Simulation summary

According to r²SCAN+U, Cr2VO6 (space group Cm) has a volume of 9.7 Å3/atom.

According to r²SCAN+U+rVV10, Ta2VO7 (space group P21) has a volume of 11.3 Å3/atom.

At the r²SCAN+rVV10 level, Mn₃SiSe₅ (space group I4̄m2, no. 119) shows a volume of 21.4 Å3/atom.

According to r2SCAN, Ta4B3 (space group I-43d) has a volume of 12.6 Å3/atom.

According to r2SCAN, Fe₂P₃O₁₀Cl (space group C2, no. 5) has a volume of 16.0 Å3/atom.

At the r2SCAN level, Cr2SnGe (space group Pmc21) shows a volume of 17.9 Å3/atom.

According to r2SCAN, magnesium niobium silicide (MgNb₂Si) (space group P4bm, no. 100) has a volume of 18.1 Å3/atom.

According to r2SCAN, gallium zirconium oxide (GaZrO₄) (space group P1̄, no. 2) has a volume of 11.6 Å3/atom.

According to r2SCAN, calcium cadmium selenide (CaCdSe₂) (space group P2/m, no. 10) has a volume of 27.4 Å3/atom.

According to r²SCAN+rVV10, calcium carbide (Ca₂C) (space group P4₂/mnm, no. 136) has a volume of 23.7 Å3/atom.

At the r2SCAN level, yttrium tantalum nitride (YTaN) (space group P4/nmm, no. 129) shows a volume of 15.8 Å3/atom.

At the r2SCAN level, the Zr-Ru compound Zr₄Ru (space group I4/m, no. 87) shows a volume of 20.7 Å3/atom.